Calculated properties

Q: What does ωB97X-D3(BJ) give for the gas-phase protolysis WH2Cp2 + CH3C(O)OH → WH(CH3C(O)O)Cp2 + H2?
A: The W-H distance (reacting bond in the first reactant) is 1.70 Å, the W-H Mayer bond order (reacting bond in the first reactant) is 0.90, the Hirshfeld charge on the W in the first reactant is 0.17 e, the H-O distance (reacting bond in the second reactant) is 0.97 Å and the H-O Mayer bond order (reacting bond in the second reactant) is 0.95.